Calculated properties

Within PBEsol on HSE06 geometries, a tellurium atom occupying an oxygen lattice site in baddeleyite-type hafnium(IV) oxide (charge -1, spin 1/2, on the O site with 3 Hf at a mean 2.08 Å, about C1 symmetry, nucleus: Te with 4 Hf at 2.58 to 2.91 Å and 4 O at 2.68 to 2.95 Å, part of the defect, 2.58 Å from the atom with the most spin) is found to have a ∫(ρ↑ − ρ↓) dV over the atom's Voronoi cell of 0.012 electrons.